rev-vdW-DF2 run on AlH(N(CH3)3)* on mixed Al/Ru-terminated RuAl(110) (remark: this method missed its lab check) finished: formation energy taking Al(s), CH4(g), NH3(g) and H2(g) as the reference states = -0.18 eV
HISS run on near-interface Si vacancy, HfO2/SiO2 on (001) Si, 1.7 Å into the Si from interface 1, the upper (001) face of Si against SiO2, at a site bonded to 4 Si (remark: one site in one model; includes a wider rearrangement of the stack; the same calculation in HSE06 missed its lab check) finished: Fermi energy relative to the Si VBM at which charge states 0 and -1 are equally stable = 0.84 eV
TASK on r2SCAN geometries run on Fd-3m diamond doped to a level of 2.8×10²¹/cm³ by replacing 1.56% of its C with Sb, periodic array of neutral dopants, at the undoped r2SCAN lattice, no spin-orbit coupling (remark: not checked against measurements) finished: height of the Fermi level above the conduction band bottom for rigid-band doping of the pure crystal to the same free-electron density = 0.440 eV, N(E_F) of the undoped host with rigid bands filled to the same electron concentration = 1e+22 per eV per cm³
ωB97M-V/C-PCM//B3LYP-D4 run on Si-H oxidation in Si(SiH3)(OH)2-H by H2O2 with HF in water (Si cluster model), 3 further explicit waters, etchant at 1 mol/L, its parts already together, multistep oxidation (remark: this method missed its lab check) finished: reactant-complex free energy at 25 °C, referenced to the free reactants = 21.6 kJ/mol, free energy of TS1 with respect to the isolated reactants at 25 °C (Si–O formation with 2 H transfers) = 72.0 kJ/mol, G(adduct intermediate) − G(separated reactants) at 25 °C = 67.6 kJ/mol, relative free energy of the product complex (PC) at 25 °C, with the sum of the isolated reactants set to zero = -463.3 kJ/mol
HSE06 on r2SCAN geometries run on amorphous Ga-Zn oxide (Ga:Zn = 5:1), Ga atom (bonded to 5 O; 3.88 Å from the defect) at interstitial H (charge -1; as H on metal; nearest metals Ga at 1.6 Å, Ga at 1.6 Å, Ga at 2.9 Å, Ga at 3.0 Å and Ga at 3.3 Å) (remark: such values missed their lab check; a learned potential made the glass; usually not the lowest form at this charge) finished: C_Q(⁷¹Ga) = -15.9 MHz
ωB97M-V/SMD//B3LYP-D4 run on F⁻-induced Ge-H bond rupture in the Ge(SiH3)3-H cluster of SiGe, with NH4⁺, in water, 3 further explicit waters, etchant at 1 mol/L, its parts already together, direct path with no adduct (remark: this method missed its lab check; ωB97M-V's barriers for Ge and SiGe are far above those from measured etch rates) finished: gas-phase electronic energy term in the Gibbs free energy barrier ΔG‡ at 25 °C = 97.4 kJ/mol, continuum solvation term of the activation Gibbs energy ΔG‡ at 25 °C = 11.3 kJ/mol, zero-point vibrational energy (ZPVE) contribution to the Gibbs energy of activation at 25 °C = -4.6 kJ/mol, thermal enthalpy term in the activation free energy at 25 °C = 4.2 kJ/mol, −TΔS‡ at 25 °C = 44.1 kJ/mol
r²SCAN run on B substituted at the Zr position in non-crystalline Cu50Zr50, mean over sites (remark: not checked against measurements; a learned potential made the glass; only 1 site gave a value) finished: energy of substitution with B and Zr chemical potentials taken from the bulk elements = 1.00 eV
HISS run on monoclinic ZrO2 in P21/c, Be on Zr's site, net spin 0 μB at charge 0 and 1 μB at charge -1, in a metastable form at charge 0 (remark: it has rearranged away from the named sites; the same atoms are lower as another defect; a lower electronic state was found; one charge is never the lowest (negative U); such values missed their lab check) finished: ΔE_rel at q = 0, initial geometry q = -1 = 3.21 eV, S_HR in charge state 0, from the geometry of charge state -1 = 46, effective vibrational quantum ħΩ at charge 0 along the generalized coordinate Q between charge states 0 and -1 = 68 meV, effective vibrational quantum ħΩ at charge -1 along the generalized coordinate Q between charge states 0 and -1 = 36 meV
r2SCAN molecular dynamics run on initially bare amorphous HfO2, then modified (O replaced by 2 Cl: 0.8 per nm²), recoil ejection of Hf from the surface, kick along the outward normal to the Hf atom, which has 5 Hf-O and 1 Hf-Cl bonds to the surface and lies 1.50 Å below the highest atom, 1.19 nm² cell at 0 K, one trajectory after a recoil of 18.69 eV, the departing fragment being the kicked atoms with any ligands that hung on them, less any that have broken away (remark: a learned potential made the glass) finished: local magnetic moment of the ejected fragment (atomic spheres) at 113.92 fs = 0.00 μB, local magnetic moment of the ejected fragment (atomic spheres) at 150.38 fs = 0.00 μB, local magnetic moment of the ejected fragment (atomic spheres) at 183.37 fs = 0.00 μB, local magnetic moment of the ejected fragment (atomic spheres) at 226.39 fs = 0.00 μB, local magnetic moment of the ejected fragment (atomic spheres) at 286.26 fs = 0.04 μB
DD-r2SCAN + one-dimensional multiphonon theory with HSE06 coupling run on diamond cubic Si, S–Zn complex (S_Si–Zn_Si), net spin 1 μB at charge +1 and 0 μB at charge 0 (remark: the carrier changes its orbital on the way; from an extrapolated curve; such values missed their lab check badly, and real capture can be far faster) finished: hole-capture cross section of the 0 charge state at 300 K, direct multiphonon process = 1.6e-14 cm²
harmonic transition-state theory on RPBE//rev-vdW-DF2 run on reaction Mo(N(CH3)2)4(NH2)* + H* → Mo(N(CH3)2)3(NH2)* + HN(CH3)2* on Mo/N-terminated β-Mo2N(001) finished: log10 of the forward reaction rate per site in s⁻¹ at unit coverages and 200 °C = 2.0, log10 of the forward reaction rate per site in s⁻¹ at unit coverages and 300 °C = 3.9, log10 of the forward reaction rate per site in s⁻¹ at unit coverages and 400 °C = 5.3, log10 k_b (s⁻¹ per site, unit coverages) at 300 °C = -8.0
transition-state theory on HSE06-D3(BJ)//r2SCAN+rVV10 run on bare β-Si3N4(0001), reaction SiH(NMe2)3 → SiH(NMe2)2* + NMe2* (dissociative adsorption), 1.50 nm² cell (remark: r2SCAN+rVV10 missed its lab check on barriers; a higher saddle may lie on the way) finished: base-10 logarithm of the forward reaction rate constant (s⁻¹) from the adsorbed complex at 100 °C = -4.6, base-10 logarithm of the forward reaction rate constant (s⁻¹) from the adsorbed complex at 200 °C = -0.8, base-10 logarithm of the forward reaction rate constant (s⁻¹) from the adsorbed complex at 300 °C = 1.7, base-10 logarithm of the forward reaction rate constant (s⁻¹) from the adsorbed complex at 400 °C = 3.5